Relaxed structures from a DFT study of SiHCH3 adsorbed on Co(0001)

They can include metastable forms and reference structures, such as a clean host or a free molecule. Learned potentials proposed many of the starting structures, and made any amorphous part.

A slab (CCo64H4Si, net moment 102.7 μB), relaxed in rev-vdW-DF2 with the first 32 atoms held:
70
Lattice="9.913 0 0 -4.9565 8.5849 0 0 0 22.5" pbc="T T F"
Co 0 1.431 6
Co 2.478 1.431 6
Co 4.957 1.431 6
Co 7.435 1.431 6
Co -1.239 3.577 6
Co 1.239 3.577 6
Co 3.717 3.577 6
Co 6.196 3.577 6
Co -2.478 5.723 6
Co 0 5.723 6
Co 2.478 5.723 6
Co 4.957 5.723 6
Co -3.717 7.87 6
Co -1.239 7.87 6
Co 1.239 7.87 6
Co 3.717 7.87 6
Co 1.239 0.715 8.001
Co 3.717 0.715 8.001
Co 6.196 0.715 8.001
Co 8.674 0.715 8.001
Co 0 2.862 8.001
Co 2.478 2.862 8.001
Co 4.957 2.862 8.001
Co 7.435 2.862 8.001
Co -1.239 5.008 8.001
Co 1.239 5.008 8.001
Co 3.717 5.008 8.001
Co 6.196 5.008 8.001
Co -2.478 7.154 8.001
Co 0 7.154 8.001
Co 2.478 7.154 8.001
Co 4.957 7.154 8.001
Co -0.001 1.441 10.041
Co 2.481 1.425 10.033
Co 4.959 1.426 10.047
Co 7.436 1.425 10.041
Co -1.231 3.573 10.042
Co 1.238 3.573 10.048
Co 3.733 3.579 10.008
Co 6.206 3.573 10.04
Co -2.472 5.718 10.043
Co 0.003 5.722 10.045
Co 2.479 5.719 10.046
Co 4.961 5.72 10.039
Co -3.71 7.852 10.011
Co -1.233 7.867 10.042
Co 1.243 7.866 10.04
Co 3.721 7.868 10.04
Co 1.218 0.651 11.966
Co 3.697 0.725 12.014
Co 6.192 0.715 11.98
Co 8.677 0.721 11.997
Co 2.543 2.888 11.971
Co 4.963 2.862 11.978
Co 7.441 2.852 11.98
Co -1.25 5.012 11.998
Co 1.243 5.019 12.016
Co 3.714 5.005 11.974
Co 6.197 5.004 11.98
Co -2.477 7.152 11.974
Co -0.001 7.169 11.979
Co 2.479 7.157 11.979
Co 4.953 7.15 11.977
Co 0.005 2.862 12.082
H -0.072 4.26 13.012
Si 1.416 2.015 13.674
C 1.444 2.079 15.546
H 2.376 1.628 15.919
H 1.394 3.125 15.883
H 0.587 1.526 15.956
